Simulation summary

When Zr6PdPt in I4/mmm is calculated with r2SCAN, the real part of the dielectric function at 633 nm is -12 and the imaginary part of the dielectric function at 633 nm is 24. We ran r2SCAN+rVV10 on C14H20Co3N22O10 in P-1, #2 and found that its Co 3d electron count per atom (filled states) is 7.2, its occupied Co 3d band center relative to the valence band maximum is -1.89 eV, its C 2p electron count per atom (filled states) is 2.3, its occupied C 2p band center relative to the valence band maximum is -6.77 eV, its O 2p electron count per atom (filled states) is 4.7 and its occupied O 2p band center relative to the valence band maximum is -4.61 eV. When PbHg4F10 in I4/m, #87 is calculated with r2SCAN, the formation energy from the elements is -1.81 eV atom⁻¹. We ran r2SCAN on Na8AuHg2 in C2/m, #12 and found that its cell volume per atom is 28.1 Å3/atom. We ran r2SCAN+rVV10 on Tl4NpTe4 in C2/m, #12 and found that its electron effective mass m* is 4.10 m0. When CeRuIn in C2/m, #12 is calculated with r2SCAN, the average imaginary part of the interband relative permittivity (800–2500 nm) is 29. When Zr5Co2Rh in I4/mcm, #140 is calculated with r2SCAN, the Bader partial charge averaged over Zr sites is 1.19 e, the Bader partial charge averaged over Co sites is -1.73 e and the Bader partial charge averaged over Rh sites is -2.51 e. We ran r2SCAN on Ti2Ir3In2 in R-3m, #166 and found that its unscreened Drude plasma energy is 3.63 eV, its smallest principal Drude plasma energy ħω_p is 3.44 eV, its lowest plasmon excitation energy is 13.50 eV, its solar-weighted absorptance of an optically thick sample is 51 %, its visible light transmission (VLT) through a 10 nm film is 24 % and its hyperbolic window width is 0.00 eV.